Calculated properties

According to r²SCAN, SiGe (F-43m) at a substitutional Sb doping level of 8.7×10²⁰ cm⁻³ (Si-site dopant fraction x = 3.7%) (atomically ordered alloy, neutral dopants on a regular lattice, r2SCAN cell of the dopant-free crystal, SOC off) (remark: not checked against measurements) has a dopant scattering potential for electrons (rms matrix element times cell volume, between states 1.07 Å⁻¹ apart and 0.12 eV from the band edge) of 28 eV Å³.
According to r²SCAN+rVV10, the reaction Mo(NtBu)2(NMe2)2 → Mo(NtBu)2(NMe2)* + NMe2* (Mo(NtBu)2(NMe2)2 = bis(tert-butylimido)bis(dimethylamido)molybdenum) at a full inhibitor layer of (dimethylamino)trimethylsilane (bound by SiMe3(NMe2) → SiC5H14N* + ½ H2; 2.0 per nm²) on clean W(110) (slab cell with a surface area of 1.48 nm²) (remark: an unconfirmed saddle; the inhibitors move aside, over an unknown barrier) has a reacting Mo-N distance at the transition state of 2.67 Å and a reacting N-W distance at the transition state of 2.47 Å.